crystal  symmetry  system  method  ionisation energy [eV]
Sc5AlN6 (010)  Cmmm  6.6 Å thick layer  vdW-DF3-opt2  3.54
SnGeBi4Te8  -  sheet  TASK  5.01
Fr5HF4 (001)  I4/m  9.2 Å thick layer  HISS  4.12
KAcSeTe (11-20)  R3m  9.3 Å thick layer  r²SCAN  4.53